Calculated properties

Q: What does DFT (r2SCAN) give for Al2AsBi (space group P-4m2) (with the lattice vectors of Al2AsSb)?
A: The arithmetic mean of the Voigt and Reuss shear moduli is 34.53 GPa, the Young's modulus (Voigt–Reuss–Hill average) is 88.86 GPa, the C11 is 124.5 GPa, the C12 is 30.68 GPa and the C13 is 53.79 GPa.

Task: estimate the PET-OMAD-S (machine-learned potential) result for CdHgSe2 (space group P3m1) (-1.2% uniaxial strain along [1-100]).
Answer: ΔE vs. the undeformed cell 0.445 meV per atom and uniaxial stress (+ tensile, − compressive) -0.426 GPa

Q: What does r2SCAN+D3(BJ) give for Mo2SSe2Te (space group P2_1/m)?
A: The average volume per atom is 21.5 Å³ per atom.

Q: What does DFT (LDA) give for Zr4SSe7 (space group C2)?
A: The average volume per atom is 29.3 Å³ per atom.

Task: estimate the hybrid DFT (HSE06) result for a sheet of PbPtSe4.
Answer: ionization potential 5.92 eV

Task: estimate the PET-OMat-S (machine-learned potential) result for CuZr (space group Cm).
Answer: average volume per atom 17.5 Å³ per atom

Q: What does DFT-PBEsol give for Au2AgCu (space group Fm-3m)?
A: The average volume per atom is 15.6 Å³ per atom.

Task: estimate the Tersoff (force field) result for Si5Ge3 (space group P-43m) (uniaxial strain ε = -1.5% along [110]) (remark: without LO-TO splitting).
Answer: highest-frequency Γ mode without LO–TO splitting 507 cm-1

Task: estimate the DFT (r2SCAN) result for MnHgVO4 (space group Cmcm).
Answer: largest local spin magnetic moment μ_spin 4.510 Bohr magnetons

Task: estimate the GFN1-xTB (tight binding) result for Al4P3Sb (space group R3m) (+2% uniaxial strain along [0001]).
Answer: ΔE vs. the undeformed cell 3.201 meV per atom and uniaxial stress (+ tensile, − compressive) 2.315 GPa

Task: estimate the DFT-PBE result for TbIrSi2 (space group Immm) (uniaxial strain ε = -3% along [100]) (remark: doubtful).
Answer: DOS near E_F (about ±0.4 eV) 1.345 states/eV per atom and degree of spin polarisation around E_F -72.51 %

Task: estimate the HSEsol result for Ge2Sb2S5 (space group P-3m1) (with the lattice vectors of Ge2Ga2S5).
Answer: computed VBM–CBM gap 0.00 eV

Q: What does DFT-PBE give for Li2BiSbS4 (space group Pmma) (at 0.5 GPa)?
A: The maximum distance from Bi to its first-shell neighbors is 2.854 angstrom and the volume change is -0.828 %.

Task: estimate the PET-OMAD-S (machine-learned potential) result for TaMo2B6 (space group P6/mmm) (+1.5% shear, axes [11-20] and [1-100]).
Answer: ΔE vs. the undeformed cell 1.339 meV per atom and τ_shear 3.283 GPa

Task: estimate the RPBE result for calcium dichloride (space group Fm-3m).
Answer: computed lowest direct band-gap energy E_dir 5.321 eV
When CaCl2 (Pnnm) is measured, the band gap is 10.5 eV (single crystal, XPS and quantum yield).

Task: estimate the B3PW91 result for PbSnP2 (space group P3m1).
Answer: computed VBM–CBM gap 1.35 eV

Task: estimate the DFT-PBE result for TiVO4 (space group Cmmm) (-3% [010] uniaxial strain, lateral dimensions fixed).
Answer: computed VBM–CBM gap 0.00 eV

Q: What does DFT-PBEsol give for Al2PAs (space group Pm)?
A: The bulk modulus B is 79 GPa.

Q: What does DFT (LDA) give for HfTiO4 (space group P4/mmm) (on the lattice of HfZrO4) (remark: without LO-TO splitting)?
A: The highest-frequency Γ mode without LO–TO splitting is 643 cm-1.

Q: What does DFT-PBE give for HgSnCO (space group R3m)?
A: The arithmetic mean of the Voigt and Reuss shear moduli is 45.61 GPa, the Young's modulus (Voigt–Reuss–Hill average) is 118.4 GPa, the C11 is 164.3 GPa, the C12 is 58.64 GPa, the C13 is 57.73 GPa and the C33 is 208.9 GPa.

Q: What does optB88-vdW give for RuCoNi2 (space group F-43m) (with the lattice vectors of FeCoNi2)?
A: The DOS near E_F (about ±0.2 eV) is 1.630 states/eV per atom, the ⟨v_F⟩ is 1.645 10⁵ m/s, the degree of spin polarisation around E_F is 8.86 % and the largest local spin magnetic moment μ_spin is 1.547 Bohr magnetons.

Task: estimate the HSE06@PBE result for a 2D sheet of zirconium nitride bromide (biaxial strain ε_∥ = +2%).
Answer: ionization potential 7.09 eV

Q: What does rigid-ion Morse (force field) give for BaCaTi2O6 (space group Imm2) (uniaxial strain ε = -1% along [100]) (remark: doubtful)?
A: The average volume per atom is 12.1 Å³ per atom.

Task: estimate the DFT (r2SCAN) result for Sc4AsN3 (space group Cm).
Answer: conduction-band effective mass 0.88 m_e